Calculated properties

| Formula | Symmetry | Method | Formation enthalpy [eV/atom] |
|---|---|---|---|
| Co$_{5}$Fe$_{2}$Ti | Pbam | r2SCAN meta-GGA | -0.13 |
| Pb31GeSe32 | R3m | r2SCAN+rVV10 | -0.65 |
| KScHBP2O9 | P-1 | r2SCAN meta-GGA | -2.65 |
| VSr$_{2}$O$_{3}$ | P$\bar{3}$m1 | r2SCAN+U | -2.66 |
| W$_{3}$Sr$_{5}$O$_{14}$ | Cc | HSE06 hybrid DFT | -2.67 |
| La4Ga6O15 | Ima2 | r2SCAN meta-GGA | -2.78 |
| BaCu2Sn2 | P4/nmm | r2SCAN meta-GGA | -0.35 |
| KCuZnTe2 | I-4m2 | HSE06 hybrid DFT | -0.69 |
| spinel Cu$_{2}$GeO$_{4}$ | - | r2SCAN meta-GGA | -1.18 |
| LaPt3 | Pm-3m | r2SCAN meta-GGA | -0.89 |
| Sn$_{3}$Zr$_{12}$NiO$_{32}$ | P1 | PBE0 | -3.01 |
| Nb2SiC | P63/mmc | r2SCAN meta-GGA | -0.61 |
| CrB-type GaNd | - | r2SCAN+rVV10 | -0.70 |
| SrGe$_{2}$P$_{2}$ | P4$_{2}$mc | r2SCAN+rVV10 | -0.58 |
| Be$_{3}$Pt$_{5}$ | P4/mmm | r2SCAN meta-GGA | -0.65 |
| Li3Sb17S27 | P1 | r2SCAN+rVV10 | -0.42 |
| Be$_{31}$ZnO$_{32}$ | Fmm2 | r2SCAN meta-GGA | -2.90 |
| ScBiO$_{4}$ | P2/c | r2SCAN meta-GGA | -2.14 |
| ordered InSb$_{0.5}$As$_{0.5}$ | P$\bar{4}$m2 | r2SCAN+rVV10 | -0.26 |
| Zn$_{5}$Ag$_{5}$Ba$_{2}$ | Amm2 | r2SCAN+rVV10 | -0.21 |
| LaNiTeO6 | No. 149 | r2SCAN meta-GGA | -1.93 |
| CoCu$_{2}$B$_{2}$O$_{6}$ | P2$_{1}$/c | r2SCANh | -1.74 |
| Cu$_{6}$Si | R$\bar{3}$m | r2SCAN meta-GGA | -0.01 |
| PbTb2Se4 | P2/m | r2SCAN+rVV10 | -1.72 |